First-principles data

HSEsol run on Ti3Sn (Pm-3m, No. 221), +1% [111] uniaxial strain finished: lowest optical phonon at the zone centre (negative if imaginary) = 128.4 cm⁻¹
HSE run on Ti2Rh (I4/mmm, No. 139), (001) in-plane biaxial strain of -2.4% finished: mean Fermi velocity = 5.750 10⁵ m/s, energy relative to the unstrained cell = 18.01 meV/atom, mean in-plane stress, positive in tension = -8.006 GPa
LDA run on AlB2As3 (I-4m2, No. 119) finished: volume = 16.0 Å³ per atom
r²SCAN run on CuCoPd2As2 (P-4m2) finished: net magnetic moment = 0.17 μB per atom
MACE-MPA-0 (machine-learned potential) run on BaCaSr4In2O2 (I4/mmm) finished: volume = 28.7 Å³ per atom
GGA-PBEsol run on MgZn3S2Te2 (Amm2, No. 38) finished: volume = 24.3 Å³ per atom
PET-OMAD-S (machine-learned potential) run on ZnMg3 (P-6m2, No. 187) finished: volume = 20.1 Å³ per atom
GGA-PBEsol run on BeGaAlSe4 (I-4, No. 82) (remark: without LO-TO splitting) finished: highest zone-center phonon frequency = 491 cm⁻¹